Computed values

* CrNb14Ti (No. 65): r2SCAN electric field gradient (EFG) Vzz at titanium nuclei 1.61 ×10²¹ V/m², quadrupole asymmetry parameter for titanium 0.53, Ti NQCC (absolute value) 9.59 MHz, highest nuclear quadrupole resonance frequency of titanium 2.00 MHz, electric field gradient (EFG) Vzz at chromium nuclei -0.40 ×10²¹ V/m², quadrupole asymmetry parameter for chromium 0.56